Computed values

chalcopyrite copper gallium diselenide, temperature: 300, doping: 20 | a constant relaxation time in r²SCAN with spin-orbit coupling | p-type Seebeck coefficient S (CRTA, p = 10²⁰ cm⁻³, T = 300 K) 148 μV/K
Ag3AsO4 (silver arsenate) [P-43n, No. 218], temperature: 300, bands: hse06, doping: 20 | Boltzmann transport at a constant relaxation time (r²SCAN's bands fitted to HSE06's, with spin-orbit coupling) | p-type Seebeck coefficient S (CRTA, p = 10²⁰ cm⁻³, T = 300 K) 270 μV/K | conductivity effective mass at a hole concentration of 10²⁰ cm⁻³ and 300 K 1.77 m₀ | p-type Fermi surface complexity factor Nv*K* at 10²⁰ cm⁻³ and 300 K 3.1 | p-type power factor maximised over carrier concentration at room temperature for a 10 fs scattering time 17.1 μW/(cm K²) | maximum p-type power factor along the best axis at room temperature (τ = 10 fs) 17.1 μW/(cm K²) | best-to-worst-axis S²σ ratio at room temperature, at the hole concentration that maximizes the best-axis S²σ 1.0